PF_ads → F_ads + P_ads on Mo/Si-terminated tetragonal MoSi2(110) | r2SCAN+rVV10//rev-vdW-DF2 (remark: the same calculation in rev-vdW-DF2 missed its lab check; the saddle is mainly another motion than the bond's breaking) | activation barrier from the adsorbed reactant: 0.24 eV
amorphous In-Ga-Zn oxide (In:Ga:Zn = 2:3:1), Ga atom (bonded to 4 O; to 5 O without the defect; 3.93 Å from the defect) at an O vacancy holding one H (charge -1; as H on metal; the missing O was bonded to 2 In, 1 Ga and 1 Zn; nearest metals In at 1.7 Å, Zn at 2.2 Å, Ga at 2.3 Å, In at 3.1 Å and Ga at 3.4 Å) | r²SCAN (remark: such values missed their lab check; a learned potential made the glass; it may ionize in a larger cell; metals trap two of the electrons, and in HSE06 such forms are almost never as stable as charge +1; the sign means little, as η is near 1) | quadrupole coupling C_Q of ⁷¹Ga: 11.6 MHz | field-gradient asymmetry η: 0.92
zinc-blende GaAs, Be-Te pair (Be_{Ga}–Te_{As}), charge 0, C3v symmetry | r²SCAN | mean distance from Be to 3 As neighbours (for the defect's Be, 64-site cell, one k-point): 2.266 Å | net spin moment: 0 μB
the reaction Rh(CH2CHCH2)(CO)2* → Rh(CO)2* + CH2CHCH2* on Si-terminated MnP-type RhSi(011) (axes b < a < c) precovered with 3.8 CH2CHCH2 per nm², 1.58 nm² cell | rev-vdW-DF2 (remark: this method missed its lab check on clean surfaces' barriers; the layer has a lower arrangement that the search missed; the saddle has no imaginary mode on a rigid slab; the surface itself rearranges; any barrier to entering the layer is left out) | energy of the transition state relative to the gas-phase reactant: -1.26 eV